Calculated properties

We ran revTPSS on PbNi2Cl6 [P-31m, No. 162] and found that its maximum spin magnetic moment on a single atom is 1.511 μ_B.
When CuFeCoSnGe [Pmma] (spins 90° spiral) is calculated with PBEsol, the maximum spin magnetic moment on a single atom is 1.294 μ_B and the DOS within ~0.4 eV of EF is 0.737 states/eV per atom.
When Sr2FeNbO6 [C2/m] (+2.4% uniaxial strain along [010]) is calculated with r2SCAN (remark: not the ground state), the maximum spin magnetic moment on a single atom is 4.057 μ_B, the strain energy Es is 5.224 meV per atom and the σ (uniaxial, tension positive) is 5.533 GPa.
When MnHg3Se4 [P-43m] (-0.5% biaxial strain in the (111) plane) is calculated with HSEsol, the maximum spin magnetic moment on a single atom is 4.427 μ_B.
When FePbTeO6 [P-31c, No. 163] is calculated with mBEEF, the maximum spin magnetic moment on a single atom is 1.702 μ_B.
We ran HSE06 on MnI3 [P63/mcm, No. 193] (up-up-down-down spin configuration) and found that its maximum spin magnetic moment on a single atom is 4.186 μ_B.
When NiTa2Cl12 [P-1, No. 2] (uniaxially strained by -3.6% along [100], zero transverse strain) is calculated with LDA, the maximum spin magnetic moment on a single atom is 1.337 μ_B.
When MnAg3Se4 [I-42m, No. 121] (AFM, alternating (101) planes) is calculated with EV93, the maximum spin magnetic moment on a single atom is 2.436 μ_B.